Computed values

When Mg incorporated on the B sublattice (Mg_B) in c-BAs (defect charge of -1) is calculated with r2SCAN, the d(Mg–As) for the 4 closest As atoms is 2.35 Å and the spring constant along the Mg–As axis for each of the 4 nearest As atoms is 10.8 eV/Å².

We ran HSE06 on Mg incorporated on the Al sublattice (Mg_Al) in zinc-blende AlAs (defect charge of -1) and found that its d(Mg–As) for the 4 closest As atoms is 2.55 Å and its spring constant along the Mg–As axis for each of the 4 nearest As atoms is 4.8 eV/Å².

When a Mg interstitial (Mg_i) in zinc-blende GaAs (defect charge of +2) is calculated with PBEsol, the d(Mg–As) for the 4 closest As atoms is 2.55 Å, the spring constant along the Mg–As axis for each of the 4 nearest As atoms is 4.2 eV/Å², the d(Mg–Ga) for the 6 closest Ga atoms is 2.94 Å and the spring constant along the Mg–Ga axis for each of the 6 nearest Ga atoms is 1.7 eV/Å².